Pb3Sn2Se5 (R-3m), (11-20) surface, 8.5 Å film; HSE12; electron affinity 3.31 eV
LuNbO4 (C2/m), (001) surface, 20.2 Å film; HSE06 hybrid DFT; electron affinity 3.86 eV
YF3 (P-3c1), (0001) surface, 6.9 Å film; HISS+SOC; electron affinity 1.07 eV
Cu2CrSe4 (P-42m), freestanding sheet, 1 layer; HSE06 hybrid DFT; electron affinity 4.44 eV